ωB97X-D3(BJ) run on gaseous TePh2, name: diphenyltellurium finished: zero-point energy = 4.979 eV
ωB97X-D3(BJ) run on gaseous AsH(OiPr)2⁺, doublet, cation of: diisopropoxyarsine finished: zero-point energy = 5.611 eV